DFT results

Crystal & Space group & System & Functional & Remark & Result \\
\hline
AlCuSe$_{2}$ & P4$_{2}$/m, tetragonal & neutral Al$_\text{Se}$ defect, 32-atom simulation cell & HSE06 & - & calculated energy separation between the highest filled and lowest empty states 0.774 eV; cell spin magnetic moment 1 μB; maximum local spin moment 0.080 μB \\
Ga$_{2}$In$_{3}$P$_{2}$Sb$_{3}$ & Cm, monoclinic & - & AM05 & - & calculated energy separation between the highest filled and lowest empty states 0.000 eV \\
Cs2SiF6 & Fm-3m & Sb substituting for Si, 1 in 4 & PBEsol & - & calculated energy separation between the highest filled and lowest empty states 0.373 eV \\
Ga3BP4 & Amm2 & neutral P interstitial, 32-atom cell & SOGGA & doubtful: the moment doesn't fit the electron count, so bands are partly filled on this k-mesh & calculated energy separation between the highest filled and lowest empty states 0.000 eV \\
CdAgLaP$_{2}$ & P3m1, trigonal & neutral P$_\text{Cd}$ defect, 30-atom simulation cell & LDA & - & calculated energy separation between the highest filled and lowest empty states 0.000 eV \\
Sn$_{5}$Ge$_{7}$ & P3m1, trigonal & neutral V$_\text{Ge}$ defect (site 2 of 7), 36-atom simulation cell & HSE06 & doubtful: the moment doesn't fit the electron count, so bands are partly filled on this k-mesh & calculated energy separation between the highest filled and lowest empty states 0.000 eV; cell spin magnetic moment 1 μB; maximum local spin moment 0.077 μB \\
ZrHf$_{2}$GeO$_{8}$ & I$\bar{4}$2m, tetragonal & neutral Hf$_\text{i}$ defect, 24-atom simulation cell & HSE06 & - & calculated energy separation between the highest filled and lowest empty states 1.620 eV \\
gamma-InSe & R3m & Be substituting for Se (site 1 of 2), 1 in 14 & HSE06+D3(BJ) & - & calculated energy separation between the highest filled and lowest empty states 0.662 eV; cell spin magnetic moment 2 μB; maximum local spin moment 0.413 μB \\
KNaEuNbO5 & P4/nmm & Sn substituting for Nb, 1 in 4 & HSE06 & - & calculated energy separation between the highest filled and lowest empty states 0.000 eV; cell spin magnetic moment 23 μB; maximum local spin moment 5.917 μB \\
Al$_{3}$In$_{5}$P$_{7}$As & R3m, rhombohedral & neutral V$_\text{In}$ defect (site 2 of 5), 64-atom simulation cell & AM05 & - & calculated energy separation between the highest filled and lowest empty states 0.000 eV \\
wurtzite BP & P63mc & Ni substituting for B, 1 in 36 & LDA & - & calculated energy separation between the highest filled and lowest empty states 0.000 eV \\
CoPSe & P2$_{1}$/c, monoclinic & S$_\text{P}$ defect, 1 of 8 replaced & LDA & - & calculated energy separation between the highest filled and lowest empty states 0.000 eV \\